DFT results

- cubic ordered SrHf0.5Zr0.5O3 (Fm-3m, #225): DFT (r2SCAN) shear modulus G 102 GPa, Young's modulus (Y) 255 GPa, Poisson ratio 0.25, calculated density 6.36 g cm⁻³, bulk modulus B 171 GPa, universal anisotropy index A^U 0.32
- monoclinic ScSr2F7 (P21/c, #14): DFT (r2SCAN) shear modulus G 37.9 GPa, Young's modulus (Y) 97.7 GPa, Poisson ratio 0.29, calculated density 4.31 g cm⁻³, bulk modulus B 76.0 GPa, universal anisotropy index A^U 0.23
- tetragonal BiSn2Ga (I-42d, #122): r²SCAN+rVV10 shear modulus G 21.9 GPa, Young's modulus (Y) 56.4 GPa, Poisson ratio 0.29, calculated density 6.44 g cm⁻³, bulk modulus B 44.1 GPa, universal anisotropy index A^U 0.47
- cubic NpCsSe3 (Pm-3m, #221): r²SCAN+rVV10 shear modulus G 25.0 GPa, Young's modulus (Y) 63.3 GPa, Poisson ratio 0.27, calculated density 6.13 g cm⁻³, bulk modulus B 45.6 GPa, universal anisotropy index A^U 2.2
- Pt2Ga (Fm-3m): DFT (r2SCAN) shear modulus G 50.6 GPa, Young's modulus (Y) 140 GPa, Poisson ratio 0.38, calculated density 15.5 g cm⁻³, bulk modulus B 192 GPa, universal anisotropy index A^U 0.14
- tetragonal Sn5RhBa (P4/mmm, #123): DFT (r2SCAN) shear modulus G 35.0 GPa, Young's modulus (Y) 88.0 GPa, Poisson ratio 0.26, calculated density 7.55 g cm⁻³, bulk modulus B 60.4 GPa, universal anisotropy index A^U 0.06
- tetragonal ordered HfIn0.5Ga0.5 (P4/mmm, #123): DFT (r2SCAN) shear modulus G 58.8 GPa, Young's modulus (Y) 150 GPa, Poisson ratio 0.28, calculated density 11.4 g cm⁻³, bulk modulus B 113 GPa, universal anisotropy index A^U 0.73
- orthorhombic ZnBa2As2 (Cmc21, #36): r²SCAN+rVV10 shear modulus G 20.8 GPa, Young's modulus (Y) 52.3 GPa, Poisson ratio 0.26, calculated density 5.16 g cm⁻³, bulk modulus B 34.8 GPa, universal anisotropy index A^U 1.2
- orthorhombic AlGa2CuIr2Zr3 (Amm2, #38): DFT (r2SCAN) shear modulus G 76.7 GPa, Young's modulus (Y) 199 GPa, Poisson ratio 0.30, calculated density 9.68 g cm⁻³, bulk modulus B 162 GPa, universal anisotropy index A^U 0.63
- monoclinic IrY3Si3 (C2/m, #12): DFT (r2SCAN) shear modulus G 74.4 GPa, Young's modulus (Y) 182 GPa, Poisson ratio 0.22, calculated density 6.38 g cm⁻³, bulk modulus B 108 GPa, universal anisotropy index A^U 0.14
- monoclinic CrLaSbO6 (Cc, #9): r²SCAN+U shear modulus G 55.5 GPa, Young's modulus (Y) 148 GPa, Poisson ratio 0.33, calculated density 5.65 g cm⁻³, bulk modulus B 139 GPa, universal anisotropy index A^U 1.1
- Sc3Ga2Ge3 (I4cm): DFT (r2SCAN) shear modulus G 41.1 GPa, Young's modulus (Y) 106 GPa, Poisson ratio 0.29, calculated density 5.61 g cm⁻³, bulk modulus B 85.5 GPa, universal anisotropy index A^U 0.35
- BaLaCu2O5 (P4/mmm): DFT (r2SCAN) shear modulus G 66.1 GPa, Young's modulus (Y) 171 GPa, Poisson ratio 0.29, calculated density 6.77 g cm⁻³, bulk modulus B 134 GPa, universal anisotropy index A^U 0.60
- NiPdB (Fdd2): DFT (r2SCAN) shear modulus G 62.2 GPa, Young's modulus (Y) 170 GPa, Poisson ratio 0.37, calculated density 9.02 g cm⁻³, bulk modulus B 211 GPa, universal anisotropy index A^U 1.2
- C10H3Br2Cl2IN2 (P1): r²SCAN+rVV10 shear modulus G 4.8 GPa, Young's modulus (Y) 12.4 GPa, Poisson ratio 0.31, calculated density 2.58 g cm⁻³, bulk modulus B 10.5 GPa, universal anisotropy index A^U 1.8
- rhombohedral Bi3YO6 (R-3, #148): DFT (r2SCAN) shear modulus G 32.9 GPa, Young's modulus (Y) 81.9 GPa, Poisson ratio 0.25, calculated density 7.79 g cm⁻³, bulk modulus B 53.0 GPa, universal anisotropy index A^U 0.20
- cubic PtBaSi (P213, #198): DFT (r2SCAN) shear modulus G 31.3 GPa, Young's modulus (Y) 83.2 GPa, Poisson ratio 0.33, calculated density 8.04 g cm⁻³, bulk modulus B 80.8 GPa, universal anisotropy index A^U 0.15
- tetragonal GaNi6Fe (P4/mmm, #123): DFT (r2SCAN) shear modulus G 99.8 GPa, Young's modulus (Y) 258 GPa, Poisson ratio 0.29, calculated density 9.04 g cm⁻³, bulk modulus B 206 GPa, universal anisotropy index A^U 0.96
- monoclinic Cu3Pt4Mn2 (C2/m, #12): DFT (r2SCAN) shear modulus G 71.0 GPa, Young's modulus (Y) 189 GPa, Poisson ratio 0.33, calculated density 14.4 g cm⁻³, bulk modulus B 189 GPa, universal anisotropy index A^U 0.82
- monoclinic C13H7Cl2FO2 (P21, #4): r²SCAN+rVV10 shear modulus G 4.9 GPa, Young's modulus (Y) 12.8 GPa, Poisson ratio 0.32, calculated density 1.70 g cm⁻³, bulk modulus B 11.5 GPa, universal anisotropy index A^U 3.6
- orthorhombic Al3NiZr (Pnma, #62): DFT (r2SCAN) shear modulus G 77.9 GPa, Young's modulus (Y) 194 GPa, Poisson ratio 0.24, calculated density 4.84 g cm⁻³, bulk modulus B 126 GPa, universal anisotropy index A^U 0.22
- NaLi2Sb (Fm-3m): DFT (r2SCAN) shear modulus G 25.4 GPa, Young's modulus (Y) 59.9 GPa, Poisson ratio 0.18, calculated density 3.34 g cm⁻³, bulk modulus B 30.9 GPa, universal anisotropy index A^U 0.53
- tetragonal Pd4La2GeAs3 (P-4m2, #115): DFT (r2SCAN) shear modulus G 36.4 GPa, Young's modulus (Y) 99.0 GPa, Poisson ratio 0.36, calculated density 8.48 g cm⁻³, bulk modulus B 117 GPa, universal anisotropy index A^U 0.11
- AgVP2S6 (P2/c): r²SCAN+rVV10 shear modulus G 14.8 GPa, Young's modulus (Y) 38.3 GPa, Poisson ratio 0.30, calculated density 3.35 g cm⁻³, bulk modulus B 25.7 GPa, universal anisotropy index A^U 3.2